At the DFT (r2SCAN) level, interstitial Cu in alpha-quartz SiO2 [P3221] (in its lowest form at each charge) (remark: a doubtful state; not checked against measurements) shows a transition level above valence band (+1/-1) of 4.95 eV, a pressure coefficient of the transition level's height above the valence band (+1/-1) of 89 meV/GPa and a pressure coefficient of the transition level's depth below the conduction band (+1/-1) of 4 meV/GPa.
According to r²SCAN+rVV10 with spin–orbit coupling, CH substituting for S in freestanding monolayer 2H-WS2 (remark: a carrier spreads over the cell; such values missed their lab check) has a transition level above valence band (0/-1) of 0.44 eV, a transition level below conduction band (0/-1) of 1.27 eV and a transition level relative to the vacuum level (0/-1) of -5.28 eV.
At the r²SCAN with HSE06 band edges level, B in an interstitial position in monoclinic hafnium oxide (remark: a lower state may be missing; the host's gap may be too narrow) shows a transition level above valence band (+3/+1) of 3.71 eV, a transition level below conduction band (+3/+1) of 1.97 eV, a transition level above valence band (+1/-1) of 4.71 eV and a transition level below conduction band (+1/-1) of 0.97 eV.
At the DD-RSH-CAM level, H in an interstitial position in monoclinic arsenic triselenide (remark: a lower state may be missing; this method missed its lab check) shows a transition level above valence band (+1/-1) of 1.21 eV and a transition level below conduction band (+1/-1) of 0.97 eV.
According to hybrid DFT (HSE06), Bi atom occupying the B lattice site of a freestanding h-BN single layer (remark: such values missed their lab check) has a transition level above valence band (0/-1) of 5.31 eV and a transition level relative to the vacuum level (0/-1) of -1.25 eV.
According to rev-vdW-DF2, silicon atom replacing selenium in a free-standing 1T-PtSe2 monolayer (remark: such values missed their lab check) has a transition level above valence band (+1/0) of -0.13 eV, a transition level below conduction band (+1/0) of 1.44 eV, a transition level relative to the vacuum level (+1/0) of -6.00 eV, a transition level above valence band (0/-1) of 1.42 eV, a transition level below conduction band (0/-1) of -0.12 eV and a transition level relative to the vacuum level (0/-1) of -4.44 eV.
According to dielectric-dependent range-separated hybrid r²SCAN, substitutional Au on the Mo site in freestanding 2H-MoS2 monolayer (remark: such values missed their lab check) has a transition level above valence band (+2/+1) of -0.16 eV, a transition level below conduction band (+2/+1) of 2.92 eV, a transition level relative to the vacuum level (+2/+1) of -6.82 eV, a transition level above valence band (+1/0) of 0.93 eV, a transition level below conduction band (+1/0) of 1.83 eV and a transition level relative to the vacuum level (+1/0) of -5.73 eV.
At the DD-RSH-CAM level, a Ru-for-Al substitution in ordered Sc0.125Al0.875N [Cm] (ordered compound, not a random alloy, Wyckoff site 2a, 4 × N at d_avg = 1.91 Å) (remark: less sure for a partly filled d or f shell) shows a transition level above valence band (-1/-2) of 4.60 eV and a transition level below conduction band (-1/-2) of 1.42 eV.
According to hybrid DFT (HSE06), Zn in an interstitial position in CuAu-ordered Ga0.5Al0.5As (ordered phase of the alloy) (remark: a lower state may be missing; a charge may not be stable; this method missed its lab check) has a transition level above valence band (+2/+1) of 1.09 eV, a transition level below conduction band (+2/+1) of 0.75 eV, a transition level above valence band (+1/0) of 1.28 eV and a transition level below conduction band (+1/0) of 0.56 eV.
According to r²SCAN+rVV10 with HSE06 band edges, an Al-for-W substitution in 2H-tungsten diselenide [P63/mmc] (remark: a charge may not be stable; this method missed its lab check) has a transition level above valence band (-2/-3) of 1.48 eV and a transition level below conduction band (-2/-3) of 0.03 eV.
At the r²SCAN with HSE06 band edges + a hydrogenic model with r²SCAN's band mass level, Si in an interstitial position in alpha-gallium oxide (remark: a lower state may be missing; the host's gap may be too narrow) shows a transition level above valence band (+2/+1) of 4.57 eV, a transition level below conduction band (+2/+1) of 0.07 eV, a transition level above valence band (+1/0) of 4.62 eV and a transition level below conduction band (+1/0) of 0.02 eV.
At the r²SCAN with HSE06 band edges + a hydrogenic model with r²SCAN's band mass level, an O-for-N substitution in indium nitride (remark: an unsure finite-size correction; this method missed its lab check) shows a transition level above valence band (+1/0) of 0.67 eV and a transition level below conduction band (+1/0) of 0.01 eV.
According to r²SCAN+rVV10, Bi-substitutional In in freestanding ML BiOCl (remark: such values missed their lab check) has a transition level above valence band (0/-2) of 2.97 eV, a transition level below conduction band (0/-2) of 0.23 eV and a transition level relative to the vacuum level (0/-2) of -4.74 eV.
According to rev-vdW-DF2, a vacancy of O beside a vacancy of O in the same plane in free-standing monolayer SnO (remark: an unsure charge correction; such values missed their lab check) has a transition level above valence band (+2/+1) of 0.69 eV, a transition level below conduction band (+2/+1) of 2.36 eV and a transition level relative to the vacuum level (+2/+1) of -4.90 eV.
At the hybrid DFT (HSE06) level, interstitial Mo inside the layer in free-standing monolayer MoSSe (Janus 2H) (remark: the same atoms are lower as another defect; such values missed their lab check) shows a transition level above valence band (0/-1) of 1.93 eV, a transition level below conduction band (0/-1) of 0.17 eV, a transition level relative to the vacuum level (0/-1) of -4.13 eV, a transition level above valence band (-1/-2) of 2.34 eV, a transition level below conduction band (-1/-2) of -0.23 eV and a transition level relative to the vacuum level (-1/-2) of -3.73 eV.
At the G0W0@r²SCAN + r²SCAN relaxation energies level, a Cu-for-Y substitution in cubic yttrium oxide [Ia-3] (lattice site of multiplicity 8 and Wyckoff letter a, bonded to 6 O, bond lengths averaging 2.28 Å) (remark: less sure for a partly filled d or f shell; the host's gap may be too narrow; not converged with the cell's size; not checked against measurements) shows a transition level above valence band (-1/-2) of 3.74 eV.